First-principles data

PET-MAD-S 1.6 (machine-learned potential) predicts that the (100) surface of Li4AgCl5 in I4/mmm (5.6 Å film) has a surface energy of 0.41 J/m².

LAK gives the (11-20) surface of Mg3P2 in P-3m1 (12.4 Å film) (remark: doubtful: it includes the strain energy of another functional's geometry) a surface energy of 0.92 J/m².

EAM (force field) gives the (010) surface of CoNiCuAl3 in Amm2 (6.1 Å film) a surface energy of 1.28 J/m².

Experiment gives Ta2O5 (phase not stated) an electron affinity of 3.3 eV. BLYP gives the (010) surface plane of Ta2O5 in Cmmm (slab thickness = 13.1 Å) an electron affinity of 4.27 eV.

WC gives the point defect Ag_Li⁰ (next to 8 Li) in Li3Ag in Fm-3m (32-atom simulation cell) a density of states within about 0.4 eV of the Fermi level of 0.366 states/eV per atom.

DFT-PBEsol predicts that the (111) surface plane of L12 Pt3Al (slab thickness = 6.7 Å) has a work function of 5.28 eV.

DFT-PBEsol gives a neutral Ca interstitial in Sr3CaHF7 in Amm2 (24-atom cell, from the pure elements) a formation energy of 3.50 eV.

DFT (LDA) predicts that the (11-20) surface plane of InAlNSb in R3m (slab thickness = 5.8 Å) has a mean distance to the nearest neighbour of 2.092 Å, a distance between the film's outermost nuclei of 4.893 Å and a shortest distance between two atoms of 1.784 Å.